DFT results

- ordered In0.5Ga0.25Al0.25N in Cm: MACE-MPA-0 (machine-learned potential) energy of mixing from Ga3AlN4 and In3AlN4 in the Cm structure 22.87 meV/atom
- ordered Sn0.5Ge0.5ScInSe4 in C222: GGA-PBEsol density 5.574 g/cm³, mean distance to the nearest neighbour 2.716 Å, lattice constant a 7.848 Å, lattice constant b 11.06 Å, lattice constant c 7.842 Å, mean distance from Ge to its 6 nearest neighbours 2.716 Å